First-principles data

Ca2ZrTiO6 (C2/m); rigid-ion Morse (force field); volume: 12.2 Å³/atom
beryllium palladium fluoride (BePdF6) (R-3), (11-20) facet, t_film = 9.6 Å; PBE; electron affinity (EA): 9.00 eV